First-principles data

r²SCAN+rVV10 predicts that the reaction BuPO3H2 → O2P(OH)Bu* + H* (by O-H scission; BuPO3H2 = butylphosphonic acid) on amorphous TiO2 with 4.1 OH/nm² (A = 1.46 nm² per cell) (remark: one patch of a glass that a learned potential made) has a dTS(H–O) of the bond formed in the reaction of 1.30 Å, a dTS(O–Ti) of the bond formed in the reaction of 2.47 Å, a dTS(O–H) of the bond cleaved in the reaction of 1.13 Å and a lower bound on ν_imag of the transition state of 461 1/cm.